a free-standing (110) film of 8 cation layers cut from cubic (fluorite, Fm-3m) CeO2, with 2 H2O taken up on each face per 42 Å² cell by PBEsol on r2SCAN+rVV10 geometries (remark: not checked against measurements; sensitive to the arrangement of H) → magnitude of the difference between its faces' vacuum levels 0.02 eV
gas-phase addition Mo((CH3)3CN)2Cl2 + HCl → Mo((CH3)3CNH)((CH3)3CN)Cl3 by PW6B95-D3(BJ)//ωB97X-D3(BJ) (remark: not checked against measurements) → activation enthalpy at 298 K (from separated reactants, singlet path) 8.7 kJ/mol